Calculations on CoRu7 (space group P-6m2) with r2SCAN yield a bulk modulus of 314 GPa.
With r2SCAN, we obtain for Y2ScRuGa3Ge2 (space group Amm2) a bulk modulus of 98 GPa.
With r2SCAN+rVV10, we obtain for BiAlSe (space group P21/m) a bulk modulus of 20 GPa.
With r2SCAN, we obtain for CaAu3Al7 (space group R-3c) a bulk modulus of 101 GPa.
With r2SCAN+rVV10, we obtain for C4H14N2O6P2Zn2 (space group P21/c) a bulk modulus of 24 GPa.
Calculations on Rh2ZnIn (space group P4/mmm) with r2SCAN yield a bulk modulus of 181 GPa.
With r2SCAN+U, we obtain for jarosite-type NaV3(SO4)2(OH)6 a bulk modulus of 61 GPa.
With r2SCAN, we obtain for BaBi2B4O10 (space group P21/c) a bulk modulus of 84 GPa.
With r2SCAN+rVV10, we obtain for (ClF2)(BF4) (space group P21/c) a bulk modulus of 16 GPa.
With r2SCAN, we obtain for SrCaZnP2 (space group Cmc21) a bulk modulus of 46 GPa.
With r2SCAN, we obtain for Ni8ZnSi2 (space group Immm) a bulk modulus of 204 GPa.
With r2SCAN, we obtain for In2F3 (space group P-1) a bulk modulus of 33 GPa.
With r2SCAN, we obtain for ScPtZnAl (space group F-43m) a bulk modulus of 134 GPa.
Calculations on Nb2Ni3Ga (space group P63/mmc) with r2SCAN yield a bulk modulus of 201 GPa.
Calculations on Sr2MgWO6 (space group Fm-3m) with r2SCAN yield a bulk modulus of 146 GPa.
With r2SCAN, we obtain for CaAu3Ga4 (space group P4/mmm) a bulk modulus of 84 GPa.